Computed values

We ran PBE0-D3(BJ)/SMD//B3LYP-D4 with no outer waters on the aqueous conversion of [Hf(C2H4NO2)(OH)4]⁻ (distorted octahedral, singlet, ligand bound by 1 amine N and 1 carboxyl O) to [Hf(C2H4NO2)(OH)4(H2O)]⁻ (pentagonal bipyramidal, singlet, ligand bound by 1 amine N and 1 carboxyl O) (balanced by liquid water; ligand, in any protonation state: glycinate) (remark: not checked against measurements) and found that its ΔG° at 25 °C is 31.2 kJ/mol.

We ran PBE0-D3(BJ)/SMD//B3LYP-D4 with no outer waters on the aqueous conversion of [Mn(NH3)(H2O)6]²⁺ (pentagonal bipyramidal, sextet) to [Mn(NH3)(H2O)5]²⁺ (octahedral, sextet) (balanced by liquid water) (remark: not checked against measurements) and found that its ΔG° at 25 °C is -25.2 kJ/mol.

We ran ωB97M-V/SMD//B3LYP-D4 with no outer waters on the aqueous conversion of [AlF3(H2O)3] (octahedral, singlet) to [AlF3(H2O)] (tetrahedral, singlet) (balanced by liquid water) (remark: not checked against measurements) and found that its ΔG° at 25 °C is 14.3 kJ/mol.

We ran ωB97M-V/SMD//B3LYP-D4 with 12 explicit outer waters and a learned potential's vibrations on the aqueous conversion of [VO(C6H7O7)(OH)(H2O)]⁺ (octahedral, singlet, ligand bound by 1 alcohol O and 2 carboxyl O, protonated at carboxyl O ×3) to [VO(C6H7O7)(OH)(H2O)2]⁺ (octahedral, singlet, ligand bound by 1 alcohol O and 1 carboxyl O, protonated at carboxyl O ×3) (balanced by liquid water; ligand, in any protonation state: citrate) (remark: not checked against measurements; unsure by about 10 kJ/mol) and found that its ΔG° at 25 °C is 9.0 kJ/mol.

When the aqueous conversion of [In(HCO3)(OH)(H2O)4]⁺ (octahedral, singlet, ligand bound by 1 O, protonated at O) to [In(CO3)(H2O)4]⁺ (octahedral, singlet, ligand bound by 2 O) (balanced by liquid water; ligand, in any protonation state: carbonate) is calculated with LC-ωPBE-D3(BJ)/SMD//B3LYP-D4 with no outer waters (remark: not checked against measurements), the ΔG° at 25 °C is 13.0 kJ/mol.

When the aqueous conversion of [FeF5(H2O)]²⁻ (octahedral, sextet) to [FeF5]²⁻ (trigonal bipyramidal, sextet) (balanced by liquid water) is calculated with r²SCAN-D4/SMD//B3LYP-D4 with no outer waters (remark: not checked against measurements), the ΔG° at 25 °C is -5.0 kJ/mol.

When the aqueous conversion of [YF4(OH)(H2O)2]²⁻ (pentagonal bipyramidal, singlet) to [YF4(OH)]²⁻ (trigonal bipyramidal, singlet) (balanced by liquid water) is calculated with PBE0-D3(BJ)/SMD//B3LYP-D4 with no outer waters (remark: not checked against measurements), the ΔG° at 25 °C is -21.4 kJ/mol.

When the aqueous conversion of [Cd(H2O2)(OH)2(H2O)2] (distorted square pyramidal, singlet, ligand bound by 1 OH, protonated at O and coordinated O) to [Cd(HO2)(OH)(H2O)2] (tetrahedral, singlet, ligand bound by 1 O, protonated at O) (balanced by liquid water; ligand, in any protonation state: peroxide) is calculated with LC-ωPBE-D3(BJ)/SMD//B3LYP-D4 with no outer waters (remark: not checked against measurements), the ΔG° at 25 °C is 2.9 kJ/mol.

When the aqueous conversion of [RuO2F2(OH)]⁻ (trigonal bipyramidal, triplet) to [RuO2F2(OH)]⁻ (trigonal bipyramidal, singlet) is calculated with r²SCAN-D4/SMD//B3LYP-D4 with no outer waters (remark: not checked against measurements), the ΔG° at 25 °C is 11.8 kJ/mol.

We ran PBE0-D3(BJ)/SMD//B3LYP-D4 with no outer waters on the process [SnF(OH)$_{3}$(H$_{2}$O)$_{2}$](aq) → [SnF(OH)$_{3}$(H$_{2}$O)](aq) (octahedral singlet to trigonal bipyramidal singlet) (balanced by liquid water) (remark: not checked against measurements) and found that its ΔG° at 25 °C is 8.3 kJ/mol.

We ran LC-ωPBE-D3(BJ)/SMD//B3LYP-D4 with no outer waters on the aqueous conversion of [Ge(H2SiO4)(OH)4]²⁻ (trigonal bipyramidal, singlet, ligand bound by 1 O, protonated at O ×2) to [Ge(H3SiO4)(OH)5]²⁻ (octahedral, singlet, ligand bound by 1 O, protonated at O ×3) (balanced by liquid water; ligand, in any protonation state: silicate) (remark: not checked against measurements) and found that its ΔG° at 25 °C is 9.4 kJ/mol.

We ran r²SCAN-D4/SMD//B3LYP-D4 with no outer waters on the aqueous conversion of [Sn(C2O4)(H2O)2] (distorted seesaw, singlet, ligand bound by 2 carboxyl O) to [Sn(C2O4)(H2O)3] (square pyramidal, singlet, ligand bound by 2 carboxyl O) (balanced by liquid water; ligand, in any protonation state: oxalate) (remark: not checked against measurements) and found that its ΔG° at 25 °C is 4.8 kJ/mol.

When the aqueous conversion of [Zn(C3H5O3)(H2O)5]⁺ (octahedral, singlet, ligand bound by 1 carboxyl O, protonated at alcohol O) to [Zn(C3H5O3)(H2O)4]⁺ (octahedral, singlet, ligand bound by 1 alcohol OH and 1 carboxyl O, protonated at coordinated alcohol O) (balanced by liquid water; ligand, in any protonation state: L-lactate) is calculated with LC-ωPBE-D3(BJ)/SMD//B3LYP-D4 with no outer waters (remark: not checked against measurements), the ΔG° at 25 °C is -12.4 kJ/mol.

When the aqueous conversion of [Ce(O2)(H2O)6]²⁺ (distorted dodecahedral, singlet, ligand bound by 2 O) to [Ce(O2)(H2O)7]²⁺ (tricapped trigonal prismatic, singlet, ligand bound by 2 O) (balanced by liquid water; ligand, in any protonation state: peroxide) is calculated with LC-ωPBE-D3(BJ)/SMD//B3LYP-D4 with no outer waters (remark: not checked against measurements; a structure keeps a stray imaginary mode), the ΔG° at 25 °C is 11.2 kJ/mol.

When the aqueous conversion of [HfF3(OH)2(H2O)]⁻ (octahedral, singlet) to [HfF3(OH)2(H2O)2]⁻ (pentagonal bipyramidal, singlet) (balanced by liquid water) is calculated with LC-ωPBE-D3(BJ)/SMD//B3LYP-D4 with no outer waters (remark: not checked against measurements), the ΔG° at 25 °C is 38.1 kJ/mol.

When the aqueous conversion of [Ru(C6H5O)(H2O)5]²⁺ (octahedral, doublet, ligand bound by 1 phenolic O) to [Ru(C6H6O)(OH)(H2O)4]²⁺ (octahedral, doublet, ligand bound by 1 phenolic OH) (balanced by liquid water; ligand, in any protonation state: phenolate) is calculated with PBE0-D3(BJ)/SMD//B3LYP-D4 with no outer waters (remark: not checked against measurements), the ΔG° at 25 °C is 34.9 kJ/mol.

We ran r²SCAN-D4/SMD//B3LYP-D4 with no outer waters on the aqueous conversion of [YF3(H2O)4] (capped octahedral, singlet) to [YF3(H2O)5] (dodecahedral, singlet) (balanced by liquid water) (remark: not checked against measurements) and found that its ΔG° at 25 °C is 6.8 kJ/mol.

We ran PBE0-D3(BJ)/SMD//B3LYP-D4 with no outer waters on the aqueous conversion of [NbO(NO3)(OH)2(H2O)2] (distorted octahedral, singlet, ligand bound by 1 O) to [NbO(NO3)(OH)2(H2O)] (octahedral, singlet, ligand bound by 2 O) (balanced by liquid water; ligand, in any protonation state: nitrate) (remark: not checked against measurements) and found that its ΔG° at 25 °C is 0.3 kJ/mol.

When the aqueous conversion of [Zr(C3H2O4)2(H2O)4] (square antiprismatic, singlet, ligand bound by 4 carboxyl O) to [Zr(C3H2O4)(C3H3O4)(OH)(H2O)3] (pentagonal bipyramidal, singlet, ligand bound by 3 carboxyl O, protonated at carboxyl O) (balanced by liquid water; ligand, in any protonation state: malonate) is calculated with ωB97M-V/SMD//B3LYP-D4 with no outer waters (remark: not checked against measurements), the ΔG° at 25 °C is 11.3 kJ/mol.

When the aqueous conversion of [Ti(OH)4(H2O)2]⁻ (octahedral, doublet) to [Ti(OH)4(H2O)]⁻ (trigonal bipyramidal, doublet) (balanced by liquid water) is calculated with ωB97M-V/SMD//B3LYP-D4 with 12 explicit outer waters and a learned potential's vibrations (remark: not checked against measurements; unsure by about 10 kJ/mol), the ΔG° at 25 °C is 8.0 kJ/mol.

When the aqueous conversion of [Y(NH3)(H2O)7]³⁺ (square antiprismatic, singlet) to [Y(NH3)(H2O)6]³⁺ (capped trigonal prismatic, singlet) (balanced by liquid water) is calculated with r²SCAN-D4/SMD//B3LYP-D4 with no outer waters (remark: not checked against measurements), the ΔG° at 25 °C is 13.3 kJ/mol.

When the aqueous conversion of [Cu(CN)(H2O)3] (roughly tetrahedral, singlet, ligand bound by 1 C) to [Cu(CN)(H2O)] (linear, singlet, ligand bound by 1 C) (balanced by liquid water; ligand, in any protonation state: cyanide) is calculated with LC-ωPBE-D3(BJ)/SMD//B3LYP-D4 with no outer waters (remark: not checked against measurements), the ΔG° at 25 °C is -12.9 kJ/mol.

We ran ωB97M-V/SMD//B3LYP-D4 with no outer waters on the aqueous conversion of [Zn(C6H5O7)(OH)(H2O)]²⁻ (distorted trigonal bipyramidal, singlet, ligand bound by 1 alcohol OH and 2 carboxyl O, protonated at coordinated alcohol O) to [Zn(C6H5O7)(OH)(H2O)2]²⁻ (square pyramidal, singlet, ligand bound by 1 alcohol OH and 1 carboxyl O, protonated at coordinated alcohol O) (balanced by liquid water; ligand, in any protonation state: citrate) (remark: not checked against measurements) and found that its ΔG° at 25 °C is 29.1 kJ/mol.

When [InCl$_{3}$(H$_{2}$O)$_{3}$](aq) (distorted O$_{h}$, singlet) → [InCl$_{3}$(H$_{2}$O)$_{2}$](aq) (TBP, singlet) (balanced by liquid water) is calculated with r²SCAN-D4/SMD//B3LYP-D4 with no outer waters (remark: not checked against measurements), the ΔG° at 25 °C is 6.1 kJ/mol.